Computed values

Ti₂CBr₂ (space group P3̄m1, #164), spin-orbit: if heavy by r2SCAN meta-GGA -> lowest principal value of ρe-ph at 300 K from r2SCAN with any correction for spin-orbit interaction 28.31 μΩ·cm, resistivity along the most resistive direction divided by that along the least resistive (r²SCAN, any spin-orbit correction included) 196.08, phonon-limited resistivity at 77 K from the Ziman formula (r2SCAN, including any spin-orbit correction) 2.96 μΩ·cm, phonon-limited TCR at 300 K (r2SCAN, including any SOC correction) 0.448 % per K, Drude relaxation time at 300 K (r2SCAN, with any spin-orbit correction) 26.0 fs, r²SCAN intraband plasma frequency with spin-orbit coupling correction, if any 2.11 eV
ZrYB₄ (space group P6/mmm, #191), spin-orbit: if heavy by r2SCAN meta-GGA -> lowest principal value of ρe-ph at 300 K from r2SCAN with any correction for spin-orbit interaction 8.49 μΩ·cm, resistivity along the most resistive direction divided by that along the least resistive (r²SCAN, any spin-orbit correction included) 1.32, phonon-limited electrical resistivity at 77 K from the Ziman formula 0.49 μΩ·cm, phonon-limited TCR at 300 K (r2SCAN, including any SOC correction) 0.508 % per K, Drude relaxation time at 300 K (r2SCAN, with any spin-orbit correction) 19.2 fs, r²SCAN intraband plasma frequency with spin-orbit coupling correction, if any 5.25 eV
Ga₂Tc₄Nb₃ (space group I4/mmm, #139), spin-orbit: if heavy by r2SCAN meta-GGA -> lowest principal value of ρe-ph at 300 K from r2SCAN with any correction for spin-orbit interaction 12.14 μΩ·cm, resistivity along the most resistive direction divided by that along the least resistive (r²SCAN, any spin-orbit correction included) 3.66, phonon-limited resistivity at 77 K from the Ziman formula (r2SCAN, including any spin-orbit correction) 1.92 μΩ·cm, phonon-limited TCR at 300 K (r2SCAN, including any SOC correction) 0.376 % per K, Drude scattering time τ at 300 K 19.7 fs, ħω_p (r²SCAN) 3.94 eV
Ni2Cu8Al (space group I4/mmm), spin-orbit: if heavy by r2SCAN meta-GGA -> lowest principal value of ρe-ph at 300 K from r2SCAN with any correction for spin-orbit interaction 2.67 μΩ·cm, resistivity along the most resistive direction divided by that along the least resistive (r²SCAN, any spin-orbit correction included) 1.04, phonon-limited resistivity at 77 K from the Ziman formula (r2SCAN, including any spin-orbit correction) 0.38 μΩ·cm, phonon-limited TCR at 300 K (r2SCAN, including any SOC correction) 0.370 % per K, Drude relaxation time at 300 K (r2SCAN, with any spin-orbit correction) 33.1 fs, r²SCAN intraband plasma frequency with spin-orbit coupling correction, if any 7.34 eV
ScSi (space group I4₁/amd, #141), spin-orbit: if heavy by r2SCAN meta-GGA -> lowest principal value of ρe-ph at 300 K from r2SCAN with any correction for spin-orbit interaction 33.72 μΩ·cm, resistivity along the most resistive direction divided by that along the least resistive (r²SCAN, any spin-orbit correction included) 1.47, phonon-limited resistivity at 77 K from the Ziman formula (r2SCAN, including any spin-orbit correction) 3.05 μΩ·cm, phonon-limited TCR at 300 K (r2SCAN, including any SOC correction) 0.409 % per K, Drude relaxation time at 300 K (r2SCAN, with any spin-orbit correction) 15.1 fs, ħω_p (r²SCAN) 2.93 eV
LiMgTi4N6 (space group Pmmm), spin-orbit: if heavy by r2SCAN meta-GGA -> lowest principal value of ρe-ph at 300 K from r2SCAN with any correction for spin-orbit interaction 35.83 μΩ·cm, resistivity along the most resistive direction divided by that along the least resistive (r²SCAN, any spin-orbit correction included) 3.06, phonon-limited resistivity at 77 K from the Ziman formula (r2SCAN, including any spin-orbit correction) 2.52 μΩ·cm, temperature coefficient of the phonon-limited resistivity at 300 K 0.478 % per K, Drude relaxation time at 300 K (r2SCAN, with any spin-orbit correction) 10.7 fs, r²SCAN intraband plasma frequency with spin-orbit coupling correction, if any 3.08 eV
Al₂ScB₆ (space group P6/mmm, #191), spin-orbit: if heavy by r2SCAN meta-GGA -> lowest principal value of ρe-ph at 300 K from r2SCAN with any correction for spin-orbit interaction 6.52 μΩ·cm, resistivity along the most resistive direction divided by that along the least resistive (r²SCAN, any spin-orbit correction included) 1.19, phonon-limited resistivity at 77 K from the Ziman formula (r2SCAN, including any spin-orbit correction) 0.21 μΩ·cm, phonon-limited TCR at 300 K (r2SCAN, including any SOC correction) 0.562 % per K, Drude relaxation time at 300 K (r2SCAN, with any spin-orbit correction) 19.1 fs, r²SCAN intraband plasma frequency with spin-orbit coupling correction, if any 5.93 eV
ScY₂C₂ (space group P3̄m1, #164), spin-orbit: if heavy by r2SCAN meta-GGA -> lowest principal value of ρe-ph at 300 K from r2SCAN with any correction for spin-orbit interaction 22.81 μΩ·cm, resistivity along the most resistive direction divided by that along the least resistive (r²SCAN, any spin-orbit correction included) 13.29, phonon-limited resistivity at 77 K from the Ziman formula (r2SCAN, including any spin-orbit correction) 3.76 μΩ·cm, phonon-limited TCR at 300 K (r2SCAN, including any SOC correction) 0.410 % per K, Drude relaxation time at 300 K (r2SCAN, with any spin-orbit correction) 32.0 fs, ħω_p (r²SCAN) 2.15 eV
BeTi₃B₅ (space group P6̄2m, #189), spin-orbit: if heavy by r2SCAN meta-GGA -> lowest principal value of ρe-ph at 300 K from r2SCAN with any correction for spin-orbit interaction 6.93 μΩ·cm, resistivity along the most resistive direction divided by that along the least resistive (r²SCAN, any spin-orbit correction included) 1.61, phonon-limited resistivity at 77 K from the Ziman formula (r2SCAN, including any spin-orbit correction) 0.23 μΩ·cm, temperature coefficient of the phonon-limited resistivity at 300 K 0.534 % per K, Drude relaxation time at 300 K (r2SCAN, with any spin-orbit correction) 29.7 fs, r²SCAN intraband plasma frequency with spin-orbit coupling correction, if any 4.56 eV
Y4AsSe3 (space group P63/mmc), spin-orbit: if heavy by r2SCAN meta-GGA -> lowest principal value of ρe-ph at 300 K from r2SCAN with any correction for spin-orbit interaction 24.97 μΩ·cm, resistivity along the most resistive direction divided by that along the least resistive (r²SCAN, any spin-orbit correction included) 2.67, phonon-limited resistivity at 77 K from the Ziman formula (r2SCAN, including any spin-orbit correction) 5.18 μΩ·cm, phonon-limited TCR at 300 K (r2SCAN, including any SOC correction) 0.357 % per K, Drude relaxation time at 300 K (r2SCAN, with any spin-orbit correction) 14.3 fs, r²SCAN intraband plasma frequency with spin-orbit coupling correction, if any 3.30 eV
Ti₄BCS₂ (space group P3̄m1, #164), spin-orbit: if heavy by r2SCAN meta-GGA -> lowest principal value of ρe-ph at 300 K from r2SCAN with any correction for spin-orbit interaction 24.02 μΩ·cm, resistivity along the most resistive direction divided by that along the least resistive (r²SCAN, any spin-orbit correction included) 2.07, phonon-limited electrical resistivity at 77 K from the Ziman formula 1.63 μΩ·cm, phonon-limited TCR at 300 K (r2SCAN, including any SOC correction) 0.460 % per K, Drude relaxation time at 300 K (r2SCAN, with any spin-orbit correction) 16.5 fs, r²SCAN intraband plasma frequency with spin-orbit coupling correction, if any 3.19 eV
PdBa₃Si₅ (space group P6̄2m, #189), spin-orbit: if heavy by r2SCAN meta-GGA -> lowest principal value of ρe-ph at 300 K from r2SCAN with any correction for spin-orbit interaction 127.37 μΩ·cm, resistivity along the most resistive direction divided by that along the least resistive (r²SCAN, any spin-orbit correction included) 1.64, phonon-limited resistivity at 77 K from the Ziman formula (r2SCAN, including any spin-orbit correction) 22.98 μΩ·cm, phonon-limited TCR at 300 K (r2SCAN, including any SOC correction) 0.365 % per K, Drude relaxation time at 300 K (r2SCAN, with any spin-orbit correction) 8.1 fs, r²SCAN intraband plasma frequency with spin-orbit coupling correction, if any 2.03 eV
BeNbB (space group P6₃/mmc, #194), spin-orbit: if heavy by r2SCAN meta-GGA -> lowest principal value of ρe-ph at 300 K from r2SCAN with any correction for spin-orbit interaction 11.62 μΩ·cm, resistivity along the most resistive direction divided by that along the least resistive (r²SCAN, any spin-orbit correction included) 1.00, phonon-limited electrical resistivity at 77 K from the Ziman formula 0.79 μΩ·cm, phonon-limited TCR at 300 K (r2SCAN, including any SOC correction) 0.482 % per K, Drude relaxation time at 300 K (r2SCAN, with any spin-orbit correction) 49.1 fs, r²SCAN intraband plasma frequency with spin-orbit coupling correction, if any 2.93 eV
MgSc2Zr2N5 (space group Immm), spin-orbit: if heavy by r2SCAN meta-GGA -> lowest principal value of ρe-ph at 300 K from r2SCAN with any correction for spin-orbit interaction 17.00 μΩ·cm, resistivity along the most resistive direction divided by that along the least resistive (r²SCAN, any spin-orbit correction included) 2.34, phonon-limited resistivity at 77 K from the Ziman formula (r2SCAN, including any spin-orbit correction) 1.29 μΩ·cm, temperature coefficient of the phonon-limited resistivity at 300 K 0.481 % per K, Drude relaxation time at 300 K (r2SCAN, with any spin-orbit correction) 14.3 fs, r²SCAN intraband plasma frequency with spin-orbit coupling correction, if any 3.91 eV
ZrTiN2 (space group R-3m), spin-orbit: if heavy by r2SCAN meta-GGA -> lowest principal value of ρe-ph at 300 K from r2SCAN with any correction for spin-orbit interaction 19.06 μΩ·cm, resistivity along the most resistive direction divided by that along the least resistive (r²SCAN, any spin-orbit correction included) 1.06, phonon-limited resistivity at 77 K from the Ziman formula (r2SCAN, including any spin-orbit correction) 1.81 μΩ·cm, phonon-limited TCR at 300 K (r2SCAN, including any SOC correction) 0.421 % per K, Drude relaxation time at 300 K (r2SCAN, with any spin-orbit correction) 4.4 fs, r²SCAN intraband plasma frequency with spin-orbit coupling correction, if any 7.46 eV
Ti3C2O2 (space group R-3m), spin-orbit: if heavy by r2SCAN meta-GGA -> lowest principal value of ρe-ph at 300 K from r2SCAN with any correction for spin-orbit interaction 48.67 μΩ·cm, resistivity along the most resistive direction divided by that along the least resistive (r²SCAN, any spin-orbit correction included) 8.29, phonon-limited resistivity at 77 K from the Ziman formula (r2SCAN, including any spin-orbit correction) 3.26 μΩ·cm, temperature coefficient of the phonon-limited resistivity at 300 K 0.489 % per K, Drude relaxation time at 300 K (r2SCAN, with any spin-orbit correction) 15.5 fs, r²SCAN intraband plasma frequency with spin-orbit coupling correction, if any 2.14 eV